Formula	Space group	Case	Theory	Remark	Isotropic ²⁹Si hyperfine coupling a [MHz]	Axial ²⁹Si hyperfine coupling b (A∥ = a + 2b) [MHz]
diamond cubic Si	Fd-3m	S on Si's site next to interstitial C, charge +1, spin 1/2, about Cs symmetry, nucleus: Si with 1 S at 2.26 Å and 3 Si at 2.32 to 2.38 Å, 3.25 Å from the atom with the most spin, mean of 2 alike	PBEsol on HSE06 geometries	another electronic state than HSE06's; the isotropic part lacks core polarization	-16.7	-1.46